Simulation summary

With r²SCAN+rVV10, we obtain for lithium copper tin chloride (LiCuSn2Cl6) (R3) a CBM effective mass of 0.74 m_e.